{"formula": "Cu2CdGeSe2S2", "sg": "Fmm2", "case": "(111) surface, ending in half a plane of Cd over Se, from the bulk band edges", "xc": "r²SCAN", "CBM depth below vacuum [eV]": 4.21}
{"formula": "NiPt8", "sg": "I4/mmm", "case": "(301) surface, ending in NiPt8 over NiPt8", "xc": "r²SCAN", "atom-projected moment m of the Ni atoms closest to the surface [Bohr magnetons]": 1.27}
{"formula": "Ba2LaTaO6", "sg": "P21/c", "case": "Zr on La's site, in the growth that favours it most", "xc": "r2SCAN with HSE06 band edges", "remark": "further charges may be stable", "formation energy with the Fermi level at midgap [eV]": -1.08}
{"formula": "Ca2Zr3O8", "sg": "C2/m", "case": "Ca on Zr's site, site 2a at 0 0 0", "xc": "r2SCAN with HSE06 band edges", "remark": "further charges may be stable", "emission bandwidth at 300 K for electron capture by a center of charge -1 [eV]": 0.69}
{"formula": "ordered Hf0.5Zr0.5O2", "sg": "Pc", "case": "(Y_Hf + V_O) complex, ordered alloy", "xc": "HSE06", "metastable charge-state transition level (1−/2−) referenced to the VBM [eV]": 5.37, "metastable charge-state transition level (1−/2−) under the CBM [eV]": 0.21, "metastable charge-state transition level (2−/3−) referenced to the VBM [eV]": 5.22, "metastable charge-state transition level (2−/3−) under the CBM [eV]": 0.37}
{"formula": "GaPdLa(0 0 1) surface", "sg": "Pnma", "case": "La-terminated, with Pd beneath", "xc": "r²SCAN", "isotropic part of the surface stress tensor (positive for tension) [N/m]": 1.9}
{"formula": "AlPtBa", "sg": "P4/nmm", "xc": "r2SCAN+rVV10", "shortest Pt–Al bond length [Å]": 2.53, "shortest Ba–Pt bond length [Å]": 3.36}
{"formula": "Ti3Sn7O20", "sg": "Cmmm", "case": "Ti vacancy, site 2a at 0 0 0", "xc": "r2SCAN with HSE06 band edges", "remark": "further charges may be stable", "emission bandwidth at 300 K for electron capture by a center of charge -3 [eV]": 0.60}
{"formula": "GaInS3", "sg": "Cmc21", "case": "N_S center, Wyck. 4a, frac. coords. 0 0.28 0.24, most defect-favoring growth limit", "xc": "r2SCAN+rVV10 with HSE06 band edges", "formation energy with the Fermi level at midgap [eV]": 2.06}
{"formula": "monoclinic NaSbS2", "sg": "C2/c", "case": "Na vacancy, in the growth that favours it most", "xc": "r2SCAN with HSE06 band edges", "formation energy at the VBM for charge state +1 [eV]": 1.34, "formation energy at the VBM for charge state 0 [eV]": 0.68, "formation energy at the VBM for charge state -1 [eV]": 0.69}
{"formula": "Hf2N", "sg": "P-3m1", "case": "neutral N vacancy, N-rich", "xc": "r²SCAN", "defect formation energy (no ionic relaxation) [eV]": 4.27}
{"formula": "Ru7IrO16", "sg": "Immm", "case": "dilute Al solute", "xc": "r²SCAN", "remark": "it replaces Ru; with a chemical potential of -1.38 eV for the replaced atom", "impurity solution energy relative to its pure element [eV]": -6.03}